DFT results

r²SCAN+D3(BJ)-ATM predicts that CuMgZnAlS$_4$ [I$\bar{4}$] has a static dielectric constant of 7.6.

DFT (PBEsol) gives spinel cadmium indate [Fd$\bar{3}$m] (remark: doubtful) a static dielectric constant of 11.3.

DFT (PBEsol) predicts that YSeO$_3$F [P2$_1$/m] (+0.75% uniaxial strain along [100]) has a static dielectric constant of 8.2.

SOGGA gives Ba2AlNbO6 [Fm-3m] a static dielectric constant of 25.0.

DFT (r2SCAN) predicts that ordered Ca$_2$MgSb$_{1.5}$As$_{0.5}$ [Cm] has a static dielectric constant of 15.5.

DFT (PBEsol) gives ordered SrZn$_{0.5}$Cd$_{0.5}$OTe [Cm] a static dielectric constant of 12.6.

DFT (PBEsol) gives Ag$_6$P$_2$O$_6$SeS [R3] (remark: doubtful) a static dielectric constant of 11.0.

DFT (PBEsol) gives Cs$_3$K$_2$AuSb$_2$ [R$\bar{3}$m] (+2.4% biaxial strain in the (0001) plane, other dimensions held) a static dielectric constant of 15.3.

r²SCAN+D4 predicts that Na$_6$OS$_2$ [P$\bar{3}$m1] has a static dielectric constant of 17.8.

DFT (PBEsol) gives barium zinc oxysulfide [P6$_3$mc] a static dielectric constant of 12.1.

DFT (PBEsol) predicts that NaCaP [P4/nmm] has a static dielectric constant of 19.1.

DFT (PBEsol) predicts that Li2HgI4 [I-42m] (at 0.5 GPa) has a static dielectric constant of 7.1.

DFT (PBEsol) gives ordered CaCd$_{0.5}$Zn$_{0.5}$TeSe [Pmm2] (remark: doubtful) a static dielectric constant of 9.1.

DFT (PBEsol) predicts that CaLaLiS$_3$ [C2/m] has a static dielectric constant of 24.8.

DFT (r2SCAN) predicts that ordered Mg$_{0.125}$Zn$_{0.875}$O [P3m1] (-3% biaxial strain in the (0001) plane) has a static dielectric constant of 8.0.

r²SCAN+D4 gives CdSiN$_2$ [I$\bar{4}$2d] (+2.4% biaxial strain in the (001) plane) a static dielectric constant of 11.9.

DFT (PBEsol) gives diphosphorus pentoxide [Fdd2] a static dielectric constant of 4.9.

DFT (PBEsol) gives Sr5Se4Te [I4/m] a static dielectric constant of 11.9.

DFT (PBEsol) gives YAgOSe [P4/nmm] (remark: doubtful) a static dielectric constant of 26.2.

DFT (r2SCAN) predicts that Ga2SiS [I-42d] has a static dielectric constant of 13.9.

DFT (PBEsol) gives GaAlN2 [P4/mmm] (+3% uniaxial strain along [100], other dimensions held) a static dielectric constant of 38.1.

DFT-LDA predicts that MgAl$_2$Se$_2$S$_2$ [P2] has a static dielectric constant of 8.0.

DFT (PBEsol) predicts that ZnCd3S3Se [P3m1] (at 1 GPa) (remark: doubtful) has a static dielectric constant of 9.9.

DFT (r2SCAN) predicts that Lu$_2$Al$_2$GaN$_5$ [R$\bar{3}$m] (-3.6% uniaxial strain along [1-100], other dimensions held) has a static dielectric constant of 33.2.